{"compound": "displacement of one H2O from [Co(H2O)6]²⁺(aq) by SO4²⁻(aq) to form [Co(SO4)(H2O)5](aq)", "system": "ligand, in any protonation state: sulfate", "method": "PBE0-D3(BJ)/SMD//B3LYP-D4 with 12 explicit outer waters", "remark": "the same calculation in ωB97M-V/SMD missed its lab check; the method's mean absolute error on like measurements is 2.2 log units", "log10 of the binding constant at 25 °C": 6.3}
{"compound": "Ir(111) with 1.0×10¹⁴ F/cm² on its terrace", "system": "etch step *IrF2 + *F → IrF3(g) (the Ir is an adatom, and takes F from the terrace), 1.02 nm² cell", "method": "r2SCAN+rVV10", "remark": "not checked against measurements; a structure isn't fully relaxed; the open-shell product is less sure", "reaction energy (to the separated products) [eV]": 3.83, "desorption energy of the gaseous product [eV]": 4.32}
{"compound": "amorphous Al2O3 surface with an OH density of 7.2 nm⁻²", "system": "reaction O-H* + SiMe3(NMe2) → O-SiMe3* + HNMe2 (first ligand exchange), 1.11 nm² cell", "method": "RPBE//r2SCAN+rVV10", "remark": "not checked against measurements; one patch of a glass that a learned potential made", "adsorption energy before reaction (negative if bound) [eV]": 0.48, "reaction energy (from the separated reactants to the separated products) [eV]": -0.51, "reaction energy (from the separated reactants to the separated products, at the best site found) [eV]": -0.68, "reaction energy (from the separated reactants to the adsorbed products, before desorption) [eV]": -0.51, "desorption energy of the gaseous product [eV]": 0.00}
{"compound": "the product complex of the gas-phase abstraction RhCl(PF3)2 + SiH3 → Rh(PF3)2 + SiH3Cl", "system": "doublet", "method": "ωB97X-D3(BJ)", "Rh-Cl distance (bond that the reaction breaks) [Å]": 3.89, "Rh-Cl Mayer bond order (bond that the reaction breaks)": 0.03, "Si-Cl distance (bond that the reaction forms) [Å]": 2.04, "Si-Cl Mayer bond order (bond that the reaction forms)": 1.18}
{"compound": "gas-phase protolysis Rh(CH2CHCHCH2)Cp + N2H4 → Rh(CH2CHCHCH2)(NH2NH) + CpH", "method": "ωB97M-V//ωB97X-D3(BJ)", "remark": "this method missed its lab check on transition metals' reaction enthalpies", "reaction enthalpy at 298 K [kJ/mol]": 142.7, "Gibbs energy of reaction at 100 °C and 1 bar [kJ/mol]": 137.3, "Gibbs energy of reaction at 200 °C and 1 bar [kJ/mol]": 135.7, "Gibbs energy of reaction at 300 °C and 1 bar [kJ/mol]": 134.0, "Gibbs energy of reaction at 400 °C and 1 bar [kJ/mol]": 132.2}
{"compound": "Al4C6Zr3", "space_group": "R-3m", "system": "r2SCAN structure", "method": "LAK", "product ρλ of resistivity and mean free path (constant mean free path, along a) [×10⁻¹⁶ Ω m²]": 28.2, "product ρλ of resistivity and mean free path (constant mean free path, along c) [×10⁻¹⁶ Ω m²]": 233, "product ρλ of resistivity and mean free path (constant mean free path, from the conductivity's mean over directions) [×10⁻¹⁶ Ω m²]": 39.9}
{"compound": "4H-silicon carbide", "space_group": "P6_3mc", "system": "aluminum–carbon complex (AlSi–CSi), 4H polytype, charge -1, C1 symmetry, local vibrational mode: the 2nd highest of 3, in a phonon gap", "method": "r2SCAN", "remark": "its lab check passed, but had no case like this", "isotope shift of the harmonic wavenumber (¹³C in place of ¹²C at the defect's C) [cm-1]": -3.5}
{"compound": "gas-phase dissociative electron attachment e⁻ + Si(iBu)Cl2 → Si(iBu)Cl + Cl⁻", "method": "PBE0-D3(BJ)//ωB97X-D3(BJ)", "remark": "not checked against measurements", "thermochemical threshold energy at 0 K [eV]": 0.06}
{"compound": "Au2Ga2Sr", "space_group": "P4/nmm", "system": "r2SCAN structure", "method": "PBEsol", "mean Fermi velocity [×10⁵ m/s]": 7.23}
{"compound": "gas-phase reaction ZrCp2(OiPr)2 → ZrCp2H(OiPr) + Me2CO", "method": "ωB97M-V//PBE0-D3(BJ)", "remark": "not checked against measurements", "activation enthalpy at 298 K (one step) [kJ/mol]": 199.5, "Gibbs energy of activation at 298 K and 1 bar (one step) [kJ/mol]": 202, "Gibbs energy of activation at 500 K and 1 bar (one step) [kJ/mol]": 203, "Gibbs energy of activation at 700 K and 1 bar (one step) [kJ/mol]": 203}
{"compound": "HfC", "space_group": "Fm-3m", "system": "H trapped at a vacancy of Hf, H next to 5 Hf, host C displaced off the lattice sites", "method": "r2SCAN+rVV10 on rescaled r2SCAN geometries", "remark": "not checked against measurements; the lone vacancy reconstructs, with host C displaced off the lattice sites", "binding energy of interstitial H to the vacancy (positive if they attract, without zero-point energy) [eV]": 2.09, "binding energy of interstitial H to the vacancy (positive if they attract, with zero-point energy from r2SCAN) [eV]": 2.24}
{"compound": "slab model of the orthorhombic Pca21 ZrO2 (101) surface (free-standing, 8 cation layers)", "system": "polar axis c, 1×2 cell, with 3 × (OH⁻ added on the positive face and H⁺ added on the negative face) per 74 Å² cell", "method": "r2SCAN+rVV10", "remark": "not checked against measurements", "mean cation Bader charge in cation layer 1 (counted from the polarization's positive face) [e]": 2.63, "mean cation Bader charge in cation layer 2 (counted from the polarization's positive face) [e]": 2.66, "mean cation Bader charge in cation layer 3 (counted from the polarization's positive face) [e]": 2.68, "mean cation Bader charge in cation layer 4 (counted from the polarization's positive face) [e]": 2.68, "mean cation Bader charge in cation layer 5 (counted from the polarization's positive face) [e]": 2.68, "mean cation Bader charge in cation layer 6 (counted from the polarization's positive face) [e]": 2.67}